DFT results

[r²SCAN] CaPd3Bi3 [C2/m]: electric field gradient Vzz at Ca = 1.67 ×10²¹ V/m², electric field gradient asymmetry η at the calcium nucleus = 0.39, magnitude of the Ca quadrupole coupling constant = 1.64 MHz, highest NQR transition frequency for Ca = 0.347 MHz
[r²SCAN] Ti₆Ge₂Si [P6̄2m, hexagonal]: Ti 3d electron count per atom (filled states) = 3.0, DOS-weighted average of E − EF over occupied Ti 3d states = -1.37 eV, Ge 4s electron count per atom (filled states) = 1.4, DOS-weighted average of E − EF over occupied Ge 4s states = -8.96 eV, Ge 4p electron count per atom (filled states) = 3.3, DOS-weighted average of E − EF over occupied Ge 4p states = -2.86 eV
[r²SCAN] NbVPd4 [Pmmm]: Nb 4d PDOS at EF (states/eV/Nb atom) = 0.97, V 3d PDOS at EF (states/eV/V atom) = 1.23, Pd 4d PDOS at EF (states/eV/Pd atom) = 0.28
[r²SCAN] La16Co5Ir3 [Cm]: distance between the nearest lanthanum and cobalt atoms = 2.59 Å, distance between the nearest lanthanum and iridium atoms = 2.84 Å